DFT results

- hydroxylated monoclinic ZrO2(-111), with 4.5 bridging OH per nm², surface Zr atom (bonded to 6 O, and to N of the adsorbate; 1.4 Å below the adsorbate-free surface's top heavy atom) beside intact adsorbed Hf(NMe2)4, coverage 0.75 per nm²: r2SCAN+rVV10 (remark: a bond of the surface opens) d_min(Zr–O) 2.07 angstrom, maximum Zr–O bond length 2.30 angstrom, Zr–N bond length to the adsorbate 2.42 angstrom